Calculated properties

## LaCuGaGe2 [I-4m2]
DFT-r2SCAN results
(ρλ)_max (worst transport axis): 18.3 ×10⁻¹⁶ Ω m²

## Sr2Pb7O16 [R-3]
DFT-r2SCAN results
energy above the ground-state hull: 0.0 meV atom⁻¹
crystal binding energy relative to isolated atoms: 4.11 eV/atom
D_calc: 8.86 g/cm3
ΔEf with SOC: -1.289 eV/atom

## CoBe5 [F-43m]
DFT-r2SCAN results
⟨V_Bader⟩(Co): 19.2 Å^3
⟨V_Bader⟩(Be): 2.4 Å^3

## La2Pd6Ga [R-3m]
DFT-r2SCAN results
Im ε_inter at ħω = 3 eV: 15
Im ε_inter at ħω = 5 eV: 9.7

## TlAuBr6 [P-1]
r2SCAN+rVV10 results
calculated smallest direct band-gap energy Eg,dir: 1.34 eV
calculated band gap with SOC: 1.23 eV

## GdV6Sn6 [P6/mmm]
DFT-r2SCAN results
PDOS(EF) of gadolinium 5d orbitals per eV per atom of Gd: 0.48
PDOS(EF) of gadolinium 4f orbitals per eV per atom of Gd: 0.026
PDOS(EF) of vanadium 3d orbitals per eV per atom of V: 0.70
PDOS(EF) of tin 5s orbitals per eV per atom of Sn: 0.010
PDOS(EF) of tin 5p orbitals per eV per atom of Sn: 0.13

## Ag3In [Pmmn]
DFT-r2SCAN results
electronic DOS at the Fermi energy: 0.30 per eV per atom

## Y5ScSb6 [C2/m]
r2SCAN+rVV10 results
formation energy: -1.35 eV/atom

## Ba2Pd4Ge3As [P-4m2]
DFT-r2SCAN results
As quadrupolar coupling constant CQ (absolute value): 96.0 MHz
highest-frequency As NQR line: 48.0 MHz

## half-Heusler LiGaSi
DFT-r2SCAN results
formation energy: -0.21 eV/atom

## La6Mg23Ge [Fm-3m]
DFT-r2SCAN results
formation energy: -0.20 eV/atom

## sodium trifluoromanganate [Pnma]
r2SCAN+U results
mean atomic spin moment of manganese including its induced spin density: 5 μ_B

## MnRhVO6 [P-31c]
DFT-HSE06 results
size of the largest magnetic moment inside any manganese atomic sphere: 2.61 μ_B

## Rb2CuCl3F [Amm2]
r2SCAN+U+rVV10 results
⟨V_Bader⟩(Rb): 26.3 Å^3
⟨V_Bader⟩(Cu): 14.9 Å^3
⟨V_Bader⟩(Cl): 31.9 Å^3
⟨V_Bader⟩(F): 16.5 Å^3

## SrCa3La2Sb2O12 [P1]
r2SCAN shifted to the HSE06 gap results
direct absorption edge (α = 1 μm⁻¹): 6.09 eV
calculated blueshift of the absorption onset from the bandgap: 0.37 eV
direct absorption edge (α = 10 μm⁻¹): 6.33 eV
absorption coefficient at 589 nm from direct transitions: 0.00 per μm
theoretical maximum power conversion efficiency of a 0.5 μm thick solar cell from direct absorption: 0.0 %

## Cs2CePuSe4 [P2/m]
r2SCAN+rVV10 results
density of states effective mass for electrons: 11 m_e
NC (300 K): 9.7e+20 cm⁻³
energy distance to the next-lowest conduction band with the same spin orientation: 0.02 eV
mdh*: 21 m_e
effective valence band density of states (300 K): 2.4e+21 cm⁻³
splitting between the top valence band and the next same-spin band: 0.02 eV